First-principles data

Task: estimate the DFT (r2SCAN) result for CaLa2GaO (space group P4/mmm).
Answer: unsigned quadrupole coupling constant (QCC) of La 45.9 MHz, highest NQR transition frequency for La 9.81 MHz, principal EFG component Vzz at the Ga site -1.82 ×10²¹ V/m², EFG asymmetry parameter η at the Ga site 0.00, unsigned quadrupole coupling constant (QCC) of Ga 7.54 MHz and highest NQR transition frequency for Ga 3.77 MHz

Task: estimate the DFT (r2SCAN) result for NbNi4As2 (space group P4_2/mnm).
Answer: 4p-projected electron count per As site in the occupied bands 3.8 and mean energy of the filled arsenic 4p states measured from the Fermi level -5.48 eV

Q: What does DFT (r2SCAN) give for TiCo2Pd (space group P4/mmm)?
A: The formation energy per atom is -0.29 eV/atom.

Task: estimate the DFT (r2SCAN) result for Y2Pt4In3Sn (space group P-4m2).
Answer: ρλ product along the least favorable axis 52.5 ×10⁻¹⁶ Ω m²

Q: What does DFT (r2SCAN) give for W5RuPt4 (space group P4/mmm)?
A: The interband imaginary permittivity ε″ at 0.5 eV is 62, the interband imaginary permittivity ε″ at 0.75 eV is 63, the interband imaginary permittivity ε″ at 1 eV is 53, the interband imaginary permittivity ε″ at 1.25 eV is 42, the interband imaginary permittivity ε″ at 1.5 eV is 37 and the interband imaginary permittivity ε″ at 2 eV is 31.

Q: What does DFT (r2SCAN) give for NdCu9Al2 (space group I41/amd)?
A: The average QTAIM charge of Nd is 1.62 e, the average QTAIM charge of Cu is -0.53 e and the average QTAIM charge of Al is 1.57 e.

Q: What does DFT (r2SCAN) give for Ba6SrCa8 (space group R-3)?
A: The formation energy per atom is 0.05 eV/atom.

Q: What does r2SCAN+rVV10 give for Ba2CaIn2P4 (space group C2/m)?
A: The average QTAIM charge of Ba is 1.37 e, the average QTAIM charge of Ca is 1.43 e, the average QTAIM charge of In is 0.78 e and the average QTAIM charge of P is -1.43 e.